dried a-SiO<sub>2</sub> with strained, exposed Si atoms and 1.4 free OH groups per nm², Cl atom (bonded to Al; one of 3 alike) of intact adsorbed AlCl3, coverage 0.69 × 10¹⁴ cm⁻²; HSE06 ΔSCF on r2SCAN+rVV10 geometries (remark: not checked against measurements; one small patch, and a learned potential made the glass; the surface is metastable, as it has a lower form; at best metastable, as a reacted form is lower); chemical shift ΔE<sub>b</sub> of the chlorine 2p3/2 binding energy relative to chlorine bonded to aluminum in AlCl<sub>3</sub> vapour -1.91 eV